Q: What does r2SCAN ΔSCF on r2SCAN+rVV10 geometries give for a surface Ru atom (bonded to 6 Al and 4 Ru, and to Cl and In of the adsorbate; 0.1 Å above the adsorbate-free surface's top heavy atom) beside reacted InCl3 (split into ClIn (on Ru) and 2 × Cl (on Al and Ru)) on pristine RuAl (110) facet (coverage 1.00 × 10¹⁴ cm⁻²) (remark: its lab check passed, but had no case like this; its calibration, in a metal, may not carry over; other products may be lower)?
A: The core-level Ru 3d5/2 binding energy (from the Fermi level, calibrated to one measured line) is 278.79 eV.